crystal, space group, system, method, remark, me* [mₑ]
YIn₃AlN₅, Imm2, on the lattice of ScIn3AlN5, mBJ, -, 0.23
BAl₃P₂As₂, Cmm2, -, optB88-vdW, -, 0.24
GeSi7, Cm, -, DFT-PBEsol, doubtful, 0.26
copper(I) cyanide (CuCN), P6mm, -, DFT-r2SCAN, -, 0.43